Relaxed structures from a DFT study of a single Al adatom at a B step (with a triangular microfacet), with Co in every second site of its edge, of Al(111)

They can include metastable forms and reference structures, such as a clean host or a free molecule. Learned potentials proposed many of the starting structures, and made any amorphous part.

A clean slab (Al94Co2, net moment 2.8 μB), relaxed in r2SCAN+rVV10 with the first 48 atoms held:
96
Lattice="11.284 0 0 0 13.2317 0 0 0 25.3" pbc="T T F"
Al 0 4.811 2
Al 2.821 4.811 2
Al 5.642 4.811 2
Al 8.463 4.811 2
Al 1.411 7.217 2.425
Al 4.231 7.217 2.425
Al 7.053 7.217 2.425
Al 9.874 7.217 2.425
Al 0 9.623 2.851
Al 2.821 9.623 2.851
Al 5.642 9.623 2.851
Al 8.463 9.623 2.851
Al 1.411 12.029 3.276
Al 4.231 12.029 3.276
Al 7.053 12.029 3.276
Al 9.874 12.029 3.276
Al 0 1.203 3.701
Al 2.821 1.203 3.701
Al 5.642 1.203 3.701
Al 8.463 1.203 3.701
Al 1.411 3.609 4.126
Al 4.231 3.609 4.126
Al 7.053 3.609 4.126
Al 9.874 3.609 4.126
Al 0 6.014 4.552
Al 2.821 6.014 4.552
Al 5.642 6.014 4.552
Al 8.463 6.014 4.552
Al 1.411 8.42 4.977
Al 4.231 8.42 4.977
Al 7.053 8.42 4.977
Al 9.874 8.42 4.977
Al 0 10.826 5.402
Al 2.821 10.826 5.402
Al 5.642 10.826 5.402
Al 8.463 10.826 5.402
Al 1.411 0 5.828
Al 4.231 0 5.828
Al 7.053 0 5.828
Al 9.874 0 5.828
Al 0 2.406 6.253
Al 2.821 2.406 6.253
Al 5.642 2.406 6.253
Al 8.463 2.406 6.253
Al 1.411 4.811 6.678
Al 4.231 4.811 6.678
Al 7.053 4.811 6.678
Al 9.874 4.811 6.678
Al 0.001 7.237 7.136
Al 2.82 7.237 7.136
Al 5.643 7.237 7.136
Al 8.462 7.237 7.136
Al 1.411 9.608 7.581
Al 4.231 9.613 7.588
Al 7.053 9.608 7.581
Al 9.874 9.613 7.588
Al 0.003 12.049 7.942
Al 2.818 12.049 7.942
Al 5.645 12.049 7.942
Al 8.46 12.049 7.942
Al 1.411 1.244 8.389
Al 4.231 1.24 8.379
Al 7.053 1.244 8.389
Al 9.874 1.24 8.379
Al 0.001 3.639 8.796
Al 2.82 3.639 8.796
Al 5.643 3.639 8.796
Al 8.462 3.639 8.796
Al 1.411 6.027 9.197
Al 4.231 6.021 9.179
Al 7.053 6.027 9.197
Al 9.874 6.021 9.179
Al 2.85 8.431 9.894
Al 5.613 8.431 9.894
Al 8.492 8.431 9.894
Al 11.255 8.431 9.894
Al 1.411 10.848 10.111
Al 7.053 10.848 10.111
Al 4.231 10.877 10.102
Al 9.874 10.877 10.102
Al 0.009 0.044 10.512
Al 2.812 0.044 10.512
Al 5.651 0.044 10.512
Al 8.454 0.044 10.512
Al 4.231 2.42 10.953
Al 9.874 2.42 10.953
Al 1.411 2.454 10.981
Al 7.053 2.454 10.981
Al 2.849 4.844 11.336
Al 5.614 4.844 11.336
Al 8.491 4.844 11.336
Al 11.257 4.844 11.336
Co 4.231 6.918 11.364
Co 9.874 6.918 11.364
Al 1.411 7.092 11.777
Al 7.053 7.092 11.777

A clean slab (Al94Co2), relaxed in PBEsol with the first 48 atoms held:
96
Lattice="11.3542 0 0 0 13.314 0 0 0 25.4574" pbc="T T F"
Al 0 4.841 2.012
Al 2.839 4.841 2.012
Al 5.677 4.841 2.012
Al 8.516 4.841 2.012
Al 1.419 7.262 2.44
Al 4.258 7.262 2.44
Al 7.096 7.262 2.44
Al 9.935 7.262 2.44
Al 0 9.683 2.868
Al 2.839 9.683 2.868
Al 5.677 9.683 2.868
Al 8.516 9.683 2.868
Al 1.419 12.104 3.296
Al 4.258 12.104 3.296
Al 7.096 12.104 3.296
Al 9.935 12.104 3.296
Al 0 1.21 3.724
Al 2.839 1.21 3.724
Al 5.677 1.21 3.724
Al 8.516 1.21 3.724
Al 1.419 3.631 4.152
Al 4.258 3.631 4.152
Al 7.096 3.631 4.152
Al 9.935 3.631 4.152
Al 0 6.052 4.58
Al 2.839 6.052 4.58
Al 5.677 6.052 4.58
Al 8.516 6.052 4.58
Al 1.419 8.473 5.008
Al 4.258 8.473 5.008
Al 7.096 8.473 5.008
Al 9.935 8.473 5.008
Al 0 10.893 5.436
Al 2.839 10.893 5.436
Al 5.677 10.893 5.436
Al 8.516 10.893 5.436
Al 1.419 0 5.864
Al 4.258 0 5.864
Al 7.096 0 5.864
Al 9.935 0 5.864
Al 0 2.421 6.292
Al 2.839 2.421 6.292
Al 5.677 2.421 6.292
Al 8.516 2.421 6.292
Al 1.419 4.841 6.72
Al 4.258 4.841 6.72
Al 7.096 4.841 6.72
Al 9.935 4.841 6.72
Al 0.001 7.295 7.165
Al 2.838 7.295 7.165
Al 5.678 7.295 7.165
Al 8.515 7.295 7.165
Al 1.419 9.668 7.645
Al 4.258 9.676 7.649
Al 7.096 9.668 7.645
Al 9.935 9.676 7.649
Al 0.004 12.137 7.992
Al 2.835 12.137 7.992
Al 5.681 12.137 7.992
Al 8.512 12.137 7.992
Al 1.419 1.272 8.439
Al 4.258 1.269 8.431
Al 7.096 1.272 8.439
Al 9.935 1.269 8.431
Al 0.004 3.684 8.843
Al 2.834 3.684 8.843
Al 5.681 3.684 8.843
Al 8.511 3.684 8.843
Al 1.419 6.097 9.228
Al 4.258 6.088 9.212
Al 7.096 6.097 9.228
Al 9.935 6.088 9.212
Al 2.874 8.497 9.99
Al 5.642 8.497 9.99
Al 8.551 8.497 9.99
Al 11.319 8.497 9.99
Al 1.419 10.935 10.183
Al 7.096 10.935 10.183
Al 4.258 10.977 10.167
Al 9.935 10.977 10.167
Al 0.013 0.084 10.578
Al 2.825 0.084 10.578
Al 5.691 0.084 10.578
Al 8.502 0.084 10.578
Al 4.258 2.483 11.013
Al 9.935 2.483 11.013
Al 1.419 2.53 11.056
Al 7.096 2.53 11.056
Co 4.258 6.951 11.339
Co 9.935 6.951 11.339
Al 2.871 4.934 11.383
Al 5.645 4.934 11.383
Al 8.548 4.934 11.383
Al 11.322 4.934 11.383
Al 1.419 7.161 11.829
Al 7.096 7.161 11.829

A clean slab (Al94Co2), relaxed in PBEsol with the first 48 atoms held:
96
Lattice="11.3542 0 0 0 13.314 0 0 0 25.4574" pbc="T T F"
Al 0 4.841 2.012
Al 2.839 4.841 2.012
Al 5.677 4.841 2.012
Al 8.516 4.841 2.012
Al 1.419 7.262 2.44
Al 4.258 7.262 2.44
Al 7.096 7.262 2.44
Al 9.935 7.262 2.44
Al 0 9.683 2.868
Al 2.839 9.683 2.868
Al 5.677 9.683 2.868
Al 8.516 9.683 2.868
Al 1.419 12.104 3.296
Al 4.258 12.104 3.296
Al 7.096 12.104 3.296
Al 9.935 12.104 3.296
Al 0 1.21 3.724
Al 2.839 1.21 3.724
Al 5.677 1.21 3.724
Al 8.516 1.21 3.724
Al 1.419 3.631 4.152
Al 4.258 3.631 4.152
Al 7.096 3.631 4.152
Al 9.935 3.631 4.152
Al 0 6.052 4.58
Al 2.839 6.052 4.58
Al 5.677 6.052 4.58
Al 8.516 6.052 4.58
Al 1.419 8.473 5.008
Al 4.258 8.473 5.008
Al 7.096 8.473 5.008
Al 9.935 8.473 5.008
Al 0 10.893 5.436
Al 2.839 10.893 5.436
Al 5.677 10.893 5.436
Al 8.516 10.893 5.436
Al 1.419 0 5.864
Al 4.258 0 5.864
Al 7.096 0 5.864
Al 9.935 0 5.864
Al 0 2.421 6.292
Al 2.839 2.421 6.292
Al 5.677 2.421 6.292
Al 8.516 2.421 6.292
Al 1.419 4.841 6.72
Al 4.258 4.841 6.72
Al 7.096 4.841 6.72
Al 9.935 4.841 6.72
Al 0.011 7.317 7.096
Al 8.488 7.336 7.139
Al 2.807 7.278 7.2
Al 5.671 7.275 7.174
Al 1.442 9.688 7.619
Al 4.257 9.674 7.614
Al 7.096 9.669 7.634
Al 9.923 9.666 7.677
Al 0.004 12.133 7.993
Al 2.859 12.141 7.98
Al 5.696 12.132 7.996
Al 8.509 12.098 8.018
Al 1.436 1.244 8.422
Al 9.926 1.24 8.424
Al 4.284 1.27 8.425
Al 7.122 1.259 8.441
Al 5.713 3.688 8.843
Al 11.346 3.608 8.852
Al 2.808 3.675 8.861
Al 8.518 3.702 8.896
Al 9.874 6.091 9.059
Al 4.213 6.034 9.214
Al 1.271 6.081 9.335
Al 7.094 6.157 9.271
Al 5.652 8.492 9.855
Al 2.987 8.562 9.935
Al 0.155 8.695 9.926
Al 7.184 10.781 10.212
Al 9.946 10.934 10.202
Al 1.508 11.014 10.186
Al 4.345 10.996 10.159
Al 8.528 0.034 10.593
Al 0.013 0.064 10.567
Al 2.895 0.065 10.567
Al 5.764 0.054 10.581
Al 8.828 8.23 10.637
Al 1.503 2.41 11.041
Al 4.341 2.421 11.004
Al 9.938 2.476 11.036
Co 10.858 6.763 10.992
Al 7.175 2.539 11.066
Co 4.221 6.908 11.324
Al 3.014 4.775 11.445
Al 5.712 4.854 11.392
Al 8.761 5.399 11.423
Al 0.181 4.655 11.614
Al 1.74 7.132 11.861
Al 6.628 7.234 11.955

A clean slab (Al94Co2), relaxed in RPBE with the first 48 atoms held:
96
Lattice="11.4993 0 0 0 13.4841 0 0 0 25.7827" pbc="T T F"
Al 0 4.903 2.038
Al 2.875 4.903 2.038
Al 5.75 4.903 2.038
Al 8.625 4.903 2.038
Al 1.437 7.355 2.472
Al 4.312 7.355 2.472
Al 7.187 7.355 2.472
Al 10.062 7.355 2.472
Al 0 9.807 2.905
Al 2.875 9.807 2.905
Al 5.75 9.807 2.905
Al 8.625 9.807 2.905
Al 1.437 12.258 3.338
Al 4.312 12.258 3.338
Al 7.187 12.258 3.338
Al 10.062 12.258 3.338
Al 0 1.226 3.772
Al 2.875 1.226 3.772
Al 5.75 1.226 3.772
Al 8.625 1.226 3.772
Al 1.437 3.677 4.205
Al 4.312 3.677 4.205
Al 7.187 3.677 4.205
Al 10.062 3.677 4.205
Al 0 6.129 4.638
Al 2.875 6.129 4.638
Al 5.75 6.129 4.638
Al 8.625 6.129 4.638
Al 1.437 8.581 5.072
Al 4.312 8.581 5.072
Al 7.187 8.581 5.072
Al 10.062 8.581 5.072
Al 0 11.033 5.505
Al 2.875 11.033 5.505
Al 5.75 11.033 5.505
Al 8.625 11.033 5.505
Al 1.437 0 5.939
Al 4.312 0 5.939
Al 7.187 0 5.939
Al 10.062 0 5.939
Al 0 2.452 6.372
Al 2.875 2.452 6.372
Al 5.75 2.452 6.372
Al 8.625 2.452 6.372
Al 1.437 4.903 6.806
Al 4.312 4.903 6.806
Al 7.187 4.903 6.806
Al 10.062 4.903 6.806
Al 0 7.388 7.258
Al 2.875 7.388 7.258
Al 5.749 7.388 7.258
Al 8.625 7.388 7.258
Al 1.437 9.79 7.735
Al 4.312 9.798 7.743
Al 7.187 9.79 7.735
Al 10.062 9.798 7.743
Al 0.003 12.296 8.084
Al 2.872 12.296 8.084
Al 5.753 12.296 8.084
Al 8.621 12.296 8.084
Al 1.437 1.295 8.544
Al 4.312 1.292 8.537
Al 7.187 1.295 8.544
Al 10.062 1.292 8.537
Al 0.004 3.737 8.954
Al 2.871 3.737 8.954
Al 5.754 3.737 8.954
Al 8.62 3.737 8.954
Al 1.437 6.18 9.344
Al 4.312 6.172 9.335
Al 7.187 6.18 9.344
Al 10.062 6.172 9.335
Al 2.907 8.618 10.124
Al 5.718 8.618 10.124
Al 8.656 8.618 10.124
Al 11.468 8.618 10.124
Al 1.437 11.085 10.295
Al 4.312 11.126 10.281
Al 7.187 11.085 10.295
Al 10.062 11.126 10.281
Al 0.014 0.09 10.707
Al 2.861 0.09 10.707
Al 5.764 0.09 10.707
Al 8.61 0.09 10.707
Al 4.312 2.514 11.154
Al 10.062 2.514 11.154
Al 1.437 2.56 11.199
Al 7.187 2.56 11.199
Al 2.904 4.987 11.526
Al 5.72 4.987 11.526
Al 8.654 4.987 11.526
Al 11.47 4.987 11.526
Co 4.312 7.043 11.505
Co 10.062 7.043 11.505
Al 1.437 7.244 11.983
Al 7.187 7.244 11.983

A clean slab (Al94Co2), relaxed in RPBE with the first 48 atoms held:
96
Lattice="11.4993 0 0 0 13.4841 0 0 0 25.7827" pbc="T T F"
Al 0 4.903 2.038
Al 2.875 4.903 2.038
Al 5.75 4.903 2.038
Al 8.625 4.903 2.038
Al 1.437 7.355 2.472
Al 4.312 7.355 2.472
Al 7.187 7.355 2.472
Al 10.062 7.355 2.472
Al 0 9.807 2.905
Al 2.875 9.807 2.905
Al 5.75 9.807 2.905
Al 8.625 9.807 2.905
Al 1.437 12.258 3.338
Al 4.312 12.258 3.338
Al 7.187 12.258 3.338
Al 10.062 12.258 3.338
Al 0 1.226 3.772
Al 2.875 1.226 3.772
Al 5.75 1.226 3.772
Al 8.625 1.226 3.772
Al 1.437 3.677 4.205
Al 4.312 3.677 4.205
Al 7.187 3.677 4.205
Al 10.062 3.677 4.205
Al 0 6.129 4.638
Al 2.875 6.129 4.638
Al 5.75 6.129 4.638
Al 8.625 6.129 4.638
Al 1.437 8.581 5.072
Al 4.312 8.581 5.072
Al 7.187 8.581 5.072
Al 10.062 8.581 5.072
Al 0 11.033 5.505
Al 2.875 11.033 5.505
Al 5.75 11.033 5.505
Al 8.625 11.033 5.505
Al 1.437 0 5.939
Al 4.312 0 5.939
Al 7.187 0 5.939
Al 10.062 0 5.939
Al 0 2.452 6.372
Al 2.875 2.452 6.372
Al 5.75 2.452 6.372
Al 8.625 2.452 6.372
Al 1.437 4.903 6.806
Al 4.312 4.903 6.806
Al 7.187 4.903 6.806
Al 10.062 4.903 6.806
Al 0.014 7.411 7.186
Al 8.596 7.432 7.228
Al 2.845 7.371 7.297
Al 5.743 7.369 7.27
Al 1.461 9.81 7.712
Al 4.312 9.794 7.71
Al 7.186 9.792 7.723
Al 10.05 9.79 7.766
Al 0.004 12.293 8.087
Al 2.895 12.3 8.073
Al 5.767 12.292 8.088
Al 8.617 12.258 8.109
Al 1.455 1.266 8.526
Al 4.338 1.294 8.529
Al 7.213 1.283 8.546
Al 10.052 1.263 8.529
Al 2.844 3.727 8.973
Al 5.786 3.742 8.956
Al 11.491 3.658 8.964
Al 8.626 3.756 9.009
Al 9.998 6.177 9.174
Al 4.267 6.117 9.342
Al 7.184 6.241 9.39
Al 1.285 6.161 9.453
Al 5.739 8.611 10.002
Al 3.031 8.682 10.075
Al 0.162 8.817 10.059
Al 7.275 10.936 10.32
Al 4.399 11.147 10.274
Al 10.069 11.08 10.316
Al 1.527 11.166 10.302
Al 8.635 0.039 10.722
Al 0.01 0.069 10.695
Al 2.93 0.07 10.694
Al 5.838 0.061 10.71
Al 8.933 8.344 10.773
Al 4.396 2.449 11.144
Co 10.994 6.855 11.147
Al 1.523 2.437 11.182
Al 10.065 2.508 11.178
Al 7.27 2.572 11.21
Al 5.793 4.903 11.542
Co 4.283 6.995 11.496
Al 3.054 4.824 11.593
Al 8.87 5.442 11.559
Al 0.186 4.705 11.765
Al 1.766 7.214 12.021
Al 6.746 7.304 12.116
